Computed values

At the DFT-r2SCAN level, the 180° polarization domain wall on (31-40) in wurtzite-structure CuI (IDB* wall with one kink per 3.5 unit cells, moving by kink propagation) (remark: not checked against measurements) shows a wall energy of 26.5 mJ/m², a barrier for the whole wall to move one step of 32.9 mJ/m² and a change in polarization across the wall of 52.3 μC/cm².

At the DFT-PBEsol level, the 180° polarization domain wall on (31-40) in wurtzite-structure LiI (IDB* wall with one kink per 3.5 unit cells, moving by kink propagation) (remark: not checked against measurements) shows a wall energy of 25.6 mJ/m², a barrier for the whole wall to move one step of 14.6 mJ/m² and a change in polarization across the wall of 44.6 μC/cm².

At the LDA on r2SCAN+rVV10 geometries level, a 90° (011) domain wall with head-to-tail polarization in ferroelectric Pca2_1 Hf0.75Zr0.25O2 (a twin that exchanges b and c, by the operation (a,c,-b), cations ordered with one Zr in each 12-atom cell) (remark: not checked against measurements; the cell's two walls differ) shows a wall energy of 583.7 mJ/m² and a barrier for the whole wall to move one step (with oxygen staying in its cation tetrahedron) of 132.0 mJ/m².

According to r2SCAN on r2SCAN+rVV10 geometries, the 180° domain wall on (21-30) in wurtzite Zn0.750Mg0.250O (an IDB* with a kink every 2½ cells, whose step moves those kinks, one random arrangement of 216 sites) (remark: not checked against measurements) has a wall energy of 177 mJ/m².